{"compound": "VPt3", "system": "(001) thin film, film thickness ca. 9 Å, {0001} surface in the underlying hexagonal setting, Rh substitution at the outermost Pt positions", "method": "PBEsol+DMFT", "largest persistent d-electron local moment in the paramagnet [μ_B]": 0.549, "largest instantaneous d-shell moment m_inst [μ_B]": 2.020, "quasiparticle mass renormalization": 1.257}
{"compound": "hexagonal Pt5In", "space_group": "P-62m, No. 189", "system": "Co_Pt (next to 3 In and 9 Pt), x_Co = 3.33%", "method": "PBEsol+DMFT", "largest persistent d-electron local moment in the paramagnet [μ_B]": 1.781, "largest instantaneous d-shell moment m_inst [μ_B]": 1.935}
{"compound": "beta-Cu3V2O8", "method": "PBEsol+DMFT", "remark": "not the ground state", "largest persistent d-electron local moment in the paramagnet [μ_B]": 0.880, "largest instantaneous d-shell moment m_inst [μ_B]": 0.965}
{"compound": "tetragonal Hf5MnFe4 (110)", "space_group": "P4/mmm, No. 123", "system": "4.4 Å thin film", "method": "PBEsol+DMFT", "largest persistent d-electron local moment in the paramagnet [μ_B]": 2.296, "largest instantaneous d-shell moment m_inst [μ_B]": 2.851}
{"compound": "tetragonal TiRhCu2 (100)", "space_group": "I4/mmm, No. 139", "system": "7.1 Å thin film", "method": "PBEsol+DMFT", "largest persistent d-electron local moment in the paramagnet [μ_B]": 0.194, "largest instantaneous d-shell moment m_inst [μ_B]": 1.637, "quasiparticle mass renormalization": 1.121}
{"compound": "β-MoGe2", "space_group": "I4/mmm", "method": "PBEsol+DMFT", "largest persistent d-electron local moment in the paramagnet [μ_B]": 0.054, "largest instantaneous d-shell moment m_inst [μ_B]": 1.713}
{"compound": "CrCo3Te4Br4", "space_group": "P1", "method": "PBEsol+DMFT", "largest persistent d-electron local moment in the paramagnet [μ_B]": 3.527, "largest instantaneous d-shell moment m_inst [μ_B]": 3.715}
{"compound": "cubic Rb2NaNiF6", "space_group": "Fm-3m, No. 225", "method": "PBEsol+DMFT", "largest persistent d-electron local moment in the paramagnet [μ_B]": 2.815, "largest instantaneous d-shell moment m_inst [μ_B]": 2.844}
{"compound": "MnBiSe2Br", "system": "(001) thin film, about 13 Å thick, with indium in place of the outermost bismuth", "method": "PBEsol+DMFT", "largest persistent d-electron local moment in the paramagnet [μ_B]": 4.712, "largest instantaneous d-shell moment m_inst [μ_B]": 4.745}
{"compound": "orthorhombic ScFeCo2Sb2", "space_group": "Pmn2_1, No. 31", "system": "Rh_Co (next to 1 Fe, 4 Sb and 3 Sc), 1/8 substitution", "method": "PBEsol+DMFT", "largest persistent d-electron local moment in the paramagnet [μ_B]": 2.504, "largest instantaneous d-shell moment m_inst [μ_B]": 2.735}
{"compound": "orthorhombic MgNi2O5", "space_group": "C222_1, No. 20", "method": "PBEsol+DMFT", "largest persistent d-electron local moment in the paramagnet [μ_B]": 1.064, "largest instantaneous d-shell moment m_inst [μ_B]": 1.519}
{"compound": "Ni2GeO4", "space_group": "Fd-3m", "system": "Cl substituting for O, 1 in 32", "method": "PBEsol+DMFT", "largest persistent d-electron local moment in the paramagnet [μ_B]": 1.876, "largest instantaneous d-shell moment m_inst [μ_B]": 1.909}